crystal; space group; system; functional; remark; result
cubic C; Fd-3m; substitutional F, charge -1, spin 1, about C3v symmetry, nucleus: C with 4 C at 1.52 to 1.55 Å, 2.33 Å from the atom with the most spin, mean of 3 alike; HSE; -; "isotropic HFCC for ¹³C 19.0 MHz; ¹³C anisotropic hyperfine parameter b (A∥ = a + 2b) 1.95 MHz; net unpaired spin inside the atomic Voronoi polyhedron 0.032 electrons; s-projected spin magnetization within the atom's PAW sphere 0.005 electrons; site-projected net spin of p character (PAW sphere) 0.018 electrons"
4H-SiC; P63mc; B on Si's site next to interstitial C, 4H polytype, charge 0, spin 1/2, on the hexagonal site of Si, about Cs symmetry, nucleus: C with 1 B at 1.46 Å and 2 C at 1.52 Å, part of the defect and with the most spin; DD-PBE0 on HSE06 geometries; -; "isotropic HFCC for ¹³C 74.1 MHz; ¹³C anisotropic hyperfine parameter b (A∥ = a + 2b) 59.0 MHz; net unpaired spin inside the atomic Voronoi polyhedron 0.569 electrons"
monoclinic HfZrO4; Pc; pair made of a C-for-O substitution and an O-site vacancy, polar orthorhombic phase, Hf and Zr in alternate (001) planes, charge +1, spin 1/2, on the O site with 2 Hf and 2 Zr at a mean 2.19 Å and the O site with 2 Hf and 2 Zr at a mean 2.19 Å, about C1 symmetry, nucleus: C with 2 Hf at 2.15 to 2.19 Å and 2 Zr at 2.32 to 2.45 Å, part of the defect and with the most spin; DD-PBE0 on HSE06 geometries; this charge is never the stable one; "isotropic HFCC for ¹³C 36.1 MHz; ¹³C anisotropic hyperfine parameter b (A∥ = a + 2b) 56.9 MHz; net unpaired spin inside the atomic Voronoi polyhedron 0.682 electrons"
diamond cubic Si; -; pair made of substitutional Pt and the C interstitial, charge +1, spin 1/2, about Cs symmetry, nucleus: C with 3 Si at 1.81 to 1.84 Å, part of the defect and with the most spin; DD-PBE0 on HSE06 geometries; -; "isotropic HFCC for ¹³C 43.4 MHz; ¹³C anisotropic hyperfine parameter b (A∥ = a + 2b) 44.0 MHz; net unpaired spin inside the atomic Voronoi polyhedron 0.498 electrons"